| Crystal | Symmetry | System | Functional | Remark | Result |
|---|---|---|---|---|---|
| TbSH | P4/nmm, tetragonal | - | PBEsol | - | theoretical density 7.183 g/cm³; mean nearest-neighbor separation 2.459 Å; cell parameter a 3.735 Å; c 6.363 Å; mean H-site bond distance (CN = 8) 2.475 Å |
| Ti4Zr3VGe4 | I-42m, tetragonal | - | PBEsol | - | theoretical density 6.529 g/cm³; mean nearest-neighbor separation 2.610 Å; cell parameter a 5.295 Å; c 14.63 Å; average distance from V to its 8 nearest neighbors 2.698 Å; average distance from Zr to its 8 nearest neighbors 2.729 Å |
| Au4CuSi | Cmmm, orthorhombic | - | r2SCAN | - | theoretical density 15.32 g/cm³; mean nearest-neighbor separation 2.659 Å; cell parameter a 4.183 Å; cell length b 10.86 Å; c 4.195 Å; mean Si-site bond distance (CN = 12) 2.764 Å |
| Ba2MnTeO6 | Fm-3m, cubic | +0.75% (001) biaxial strain | HSE06 | not the ground state | theoretical density 6.564 g/cm³; mean nearest-neighbor separation 2.149 Å; smallest first-neighbour distance of manganese 2.153 Å; maximum distance from Mn to its first-shell neighbors 2.208 Å; lattice strain perpendicular to the (001) planes -0.695 % |